When hexagonal PdSc₆Sb₂ [#189] is calculated with r²SCAN, the volume is 23 Å³/atom.
When tetragonal Sr₈P₅Cl [#82] is calculated with r2SCAN+rVV10, the electron density of states mass is 0.74 m_e, the effective density of conduction states at 300 K is 1.6e+19 per cm³, the distance to the next conduction band is 0.15 eV, the hole mass is 1.0 m_e, the hole density of states mass is 1.7 m_e and the effective density of valence states at 300 K is 5.4e+19 per cm³.
When trigonal Pb₂TeBr₂ [#164] is calculated with r2SCAN+rVV10, the mean electron mass is 0.30 m_e.
When monoclinic Ni₃Ca₂Ge₂ [#12] is calculated with r²SCAN, the states at the Fermi level is 0.45 per eV per atom.
When ThCr2Si2-type SrCo2P2 [I4/mmm] is calculated with r²SCAN, the mean interband ε2 from 800 to 2500 nm is 19.
When Sc3ZrPd4 [R-3m] is calculated with r²SCAN, the unscreened plasma energy of free electrons is 4.99 eV, the least unscreened plasma energy over polarisations is 4.67 eV, the lowest plasmon is 10.97 eV, the plasmonic quality −ε1/ε2 at 633 nm is 0.82, the sunlight absorbed by an opaque piece is 39 % and the daylight through a 10 nm film is 58 %.
When monoclinic Ca₂Sb₂S₅ [#14] is calculated with r2SCAN+rVV10, the mean Bader charge (Ca) is 1.54 e, the mean Bader charge (Sb) is 1.23 e and the mean Bader charge (S) is -1.11 e.
When trigonal Pt₄Rh₇Ru [#164] is calculated with r²SCAN, the energy of formation is 0.0 eV/atom.
We ran r²SCAN on SrZnSi [P-6m2] and found that its states at the Fermi level per eV per atom of its element (Sr 4d) is 0.49, its states at the Fermi level per eV per atom of its element (Zn 3d) is 0.013 and its states at the Fermi level per eV per atom of its element (Si 3p) is 0.30.
We ran r²SCAN on Pd4GeP [Pnma] and found that its states at the Fermi level is 0.29 per eV per atom.
We ran r2SCAN+rVV10 shifted to the HSE06 gap on monoclinic C₁₄H₁₀Cl₂N₂ [#14] and found that its refractive index at 589 nm (along a) is 1.67, its refractive index at 589 nm (along c) is 2.35 and its refractive index at 589 nm (along b) is 2.40.
We ran r²SCAN on tetragonal Ga₂ZnTa [#123] and found that its reflectance (450 nm) is 43 %, its reflectance (550 nm) is 48 %, its reflectance (633 nm) is 56 % and its reflectance (650 nm) is 58 %.
When VMoNi6 [Pmm2] is calculated with r²SCAN, the nearest neighbours (Ni–Ni) is 2.44 Å, the nearest neighbours (Mo–Ni) is 2.47 Å and the nearest neighbours (V–Ni) is 2.47 Å.
We ran r2SCAN+U on ScTiV2O6 [R3] and found that its field gradient Vzz (Sc) is 2.08 ×10²¹ V/m², its field gradient's asymmetry (Sc) is 0.00, its quadrupole coupling size (Sc) is 11.1 MHz, its highest NQR line (Sc) is 2.37 MHz, its field gradient Vzz (Ti) is 1.05 ×10²¹ V/m² and its field gradient's asymmetry (Ti) is 0.00.
We ran r²SCAN on the 119Sn Mössbauer spectrum of Zn2SnTa2O8 [C2/c] and found that its isomer shift against CaSnO3 or SnO2 (Sn) is 4.30 mm/s, its quadrupole splitting (Sn) is -0.16 mm/s, its field gradient Vzz (Sn) is 1.96 ×10²¹ V/m² and its field gradient's asymmetry (Sn) is 0.16.
We ran r²SCAN on monoclinic ZnCuY [#12] and found that its absorption of a small sphere in water (400 to 700 nm) is 26 μm²/μm³ and its absorption of a small sphere in water (700 to 1350 nm) is 4.4 μm²/μm³.
When wurtzite magnesium selenide is calculated with r2SCAN+rVV10, the hole mass (in the ab plane) is 2.6 m_e and the hole mass (along c) is 0.66 m_e.
When rhombohedral NaRb₃Cs₄H₈ [#166] is calculated with r2SCAN+rVV10, the energy of formation is -0.2 eV/atom.
When monoclinic MoCuO₃F₂ [#11] is calculated with HSE06, the computed band gap is 4.1 eV.
We ran r²SCAN on trigonal Bi₂TbLi₃ [#164] and found that its plasma frequency is 0.43 eV, its rms Fermi velocity is 2.85 ×10⁵ m/s, its resistivity times mean free path is 830 ×10⁻¹⁶ Ω m², its lowest plasma frequency is 0.34 eV, its highest plasma frequency is 0.58 eV and its resistivity times mean free path along best axis is 556 ×10⁻¹⁶ Ω m².
We ran r2SCAN+rVV10 shifted to the HSE06 gap on tetragonal lead tetrafluoride (PbF₄) [#139] and found that its onset of direct absorption at 1 per μm is 4.29 eV, its computed onset above band gap is 0.45 eV, its onset of direct absorption at 10 per μm is 4.93 eV, its direct absorption at 589 nm is 0.00 per μm and its efficiency of an ideal solar cell 0.5 μm thick by direct absorption is 0.0 %.
We ran r²SCAN on orthorhombic Sn₂RuLa [#63] and found that its mean Bader charge (La) is 1.54 e, its mean Bader charge (Ru) is -1.06 e and its mean Bader charge (Sn) is -0.24 e.
When tetragonal Pt₂Ca₂Ba [#139] is calculated with r²SCAN, the nearest neighbours (Pt–Pt) is 2.67 Å, the nearest neighbours (Ca–Pt) is 2.97 Å and the nearest neighbours (Ba–Pt) is 3.59 Å.
We ran r²SCAN on orthorhombic Ir₂PdHgO₆ [#65] and found that its interband ε2 (0.5 eV) is 25, its interband ε2 (0.75 eV) is 13, its interband ε2 (1 eV) is 6.0, its interband ε2 (1.25 eV) is 6.3, its interband ε2 (1.5 eV) is 4.4 and its interband ε2 (2 eV) is 7.3.
We ran r2SCAN+rVV10 shifted to the HSE06 gap on monoclinic C₁₂H₁₈MoN₄O₄ [#9] and found that its onset of direct absorption at 1 per μm is 4.60 eV, its computed onset above band gap is 0.00 eV, its onset of direct absorption at 10 per μm is 4.99 eV, its direct absorption at 589 nm is 0.00 per μm and its efficiency of an ideal solar cell 0.5 μm thick by direct absorption is 0.0 %.
When orthorhombic RuNi₂S₄ [#74] is calculated with r²SCAN, the mean Bader charge (Ni) is 0.64 e, the mean Bader charge (Ru) is 0.81 e and the mean Bader charge (S) is -0.52 e.
We ran r2SCAN+U+rVV10 on triclinic MnLi₂KBr₆ [#2] and found that its energy above hull is 61 meV/atom and its density is 3.37 g/cm³.
We ran r²SCAN on 155Gd Mössbauer spectroscopy of tetragonal OsRuGd₂P₂O₂ [#115] and found that its isomer shift against a source in SmPd3 (Gd) is 0.53 mm/s, its quadrupole coupling (Gd) is 4.22 mm/s, its field gradient Vzz (Gd) is 9.59 ×10²¹ V/m² and its field gradient's asymmetry (Gd) is 0.05.
When Ba2ScAg3Bi4 [P-4m2] is calculated with r2SCAN+rVV10, the mean Bader basin volume (Ba) is 29.7 Å³, the mean Bader basin volume (Sc) is 15.3 Å³, the mean Bader basin volume (Ag) is 24.9 Å³ and the mean Bader basin volume (Bi) is 36.7 Å³.
When monoclinic Cr₂Ag₅F₁₂ [#12] is calculated with r2SCAN+U, the electron mass (along a) is 3.7 m_e and the electron mass (along b) is 7.0 m_e.
When trigonal ScPt₂O₆ [#162] is calculated with HSE06, the computed band gap is 0.0 eV.
We ran r²SCAN on LiCuP4O12 [Cc] and found that its energy above hull is 47 meV/atom, its cohesive energy is 4.99 eV/atom and its density is 2.86 g/cm³.